Computed values

According to r2SCAN+rVV10, CsSrRu₄As₄ (cesium strontium ruthenium arsenide) [P4/mmm] has a formation energy per atom of -0.6 eV/atom.
According to r2SCAN meta-GGA, Hf₂N (hafnium nitride) [P3̄m1] has a formation energy per atom of -1.4 eV/atom.
According to r2SCAN meta-GGA, CeHfO₄ (cerium hafnium oxide) [Fd3̄m] has a formation energy per atom of -3.7 eV/atom.
According to r2SCAN meta-GGA, Cu₆GaGe (copper gallium germanide) [R3̄m] has a formation energy per atom of 0.0 eV/atom.
At the r2SCAN+U level, NaTl₂CrF₆ (sodium thallium chromium fluoride) [Fm3̄m] shows a formation energy per atom of -2.7 eV/atom.
According to r2SCAN meta-GGA, Ga₂ZrSe₂S₂ [R3m] has a formation energy per atom of -1.2 eV/atom.
At the r2SCAN+rVV10 level, Ti3Au2ZnAl6 [P4/mmm] shows a formation energy per atom of -0.5 eV/atom.
According to r2SCAN meta-GGA, W₂AlGeSi₂ [Aem2] has a formation energy per atom of -0.2 eV/atom.
According to HSE06 hybrid DFT, BaSr₂GeO₅ [I4/mcm] has a formation energy per atom of -2.6 eV/atom.
According to r2SCAN+U, NiCo3O4 [Pm-3m] has a formation energy per atom of -1.2 eV/atom.
According to HSE06 hybrid DFT, Ca₂PtCuAs₂ (calcium platinum copper arsenide) [P6̄m2] has a formation energy per atom of -1.0 eV/atom.
At the r2SCAN meta-GGA level, Sn4SbTe2 [R-3m] (no spin) shows a formation energy per atom of -0.1 eV/atom.
At the HSEsol level, Mg3CdTe4 [P-4m2] shows a formation energy per atom of -0.9 eV/atom.
At the r2SCAN+rVV10 level, GaAlSe₃ (gallium aluminum selenide) [Cc] shows a formation energy per atom of -0.8 eV/atom.
At the r2SCAN+U+rVV10 level, La3CuO6 [P2/m] shows a formation energy per atom of -3.0 eV/atom.
According to r2SCAN meta-GGA, MgNi₁₈In₄SnN₆ [C2/m] has a formation energy per atom of -0.1 eV/atom.